First-principles data

rev-vdW-DF2 gives a two-dimensional crystal of 2H-tungsten ditelluride (layer count 1) a cleaving energy of 0.37 J/m2.
PET-MAD-S 1.6+D3(BJ) (machine-learned potential) predicts that a two-dimensional crystal of TlGaGe2Te2 [R3m] (layer count 1) has a cleaving energy of 0.29 J/m2.
PBE+D3(BJ) predicts that a two-dimensional crystal of indium monosulfide (InS) [P63/mmc] (layer count 1) has a cleaving energy of 0.29 J/m2.
rev-vdW-DF2 predicts that a two-dimensional crystal of PtSSe [C2/m] (2 ML) has a cleaving energy of 0.41 J/m2.
PBE+D3(BJ) gives a two-dimensional crystal of hafnium nitride bromide (HfNBr) [Pmmn] (layer count 1) a cleaving energy of 0.25 J/m2.
LDA predicts that a two-dimensional crystal of 2H-tungsten disulfide (layer count 1) has a cleaving energy of 0.20 J/m2.
PBE+D3(BJ) gives a two-dimensional crystal of BiSb3S3Te3 [Cm] (layer count 1) a cleaving energy of 0.46 J/m2.
r2SCAN gives a two-dimensional crystal of VSeTe [P-3m1] (3 ML) (remark: doubtful: it includes the strain energy of another functional's geometry) a cleaving energy of 0.05 J/m2.
r2SCAN+D3(BJ) predicts that a two-dimensional crystal of WSeTe [P-3m1] (2 ML) has a cleaving energy of 0.48 J/m2.
PET-OMAD-S+D3(BJ) (machine-learned potential) predicts that a two-dimensional crystal of tungsten sulfoselenide (WSeS) [C2/m] (layer count 1) has a cleaving energy of 0.89 J/m2.
PBE+D3(BJ) predicts that a two-dimensional crystal of HfSTe [P3m1] (layer count 1) has a cleaving energy of 0.43 J/m2.
rev-vdW-DF2 predicts that a two-dimensional crystal of α-germanium selenide [Pnma] (2 ML) (remark: doubtful) has a cleaving energy of 0.47 J/m2.
PET-OMat-S+D3(BJ) (machine-learned potential) gives a two-dimensional crystal of Cd2AsBr [R3m] (layer count 1) a cleaving energy of 0.27 J/m2.
PBE+D3(BJ) gives a two-dimensional crystal of CdI2-type magnesium iodide [P-3m1] (layer count 1) a cleaving energy of 0.22 J/m2.
PET-OMAD-S+D3(BJ) (machine-learned potential) gives a two-dimensional crystal of 3R-molybdenum diselenide [R3m] (layer count 1) a cleaving energy of 0.87 J/m2.
PBE+D3(BJ) predicts that a sheet of Janus SnSSe [P3m1] (1 layer) has a cleaving energy of 0.34 J/m2.